Computed values

Calculations on a silicon atom occupying a boron lattice site paired with a silicon atom occupying a boron lattice site in cubic boron nitride (charge +1, spin 1/2, about C2v symmetry, nucleus: B with 4 N at 1.53 to 1.58 Å, 2.55 Å from the atom with the most spin, mean of 2 alike) with HSE06 (remark: in a test radical the isotropic part was over 25% off the all-electron value) yield a principal ¹¹B hyperfine value (smallest in size) of 6.45 MHz, a principal ¹¹B hyperfine value (middle in size) of 6.64 MHz, a principal ¹¹B hyperfine value (largest in size) of 11.1 MHz and a core-polarization part of the isotropic ¹¹B hyperfine coupling of 0.80 MHz.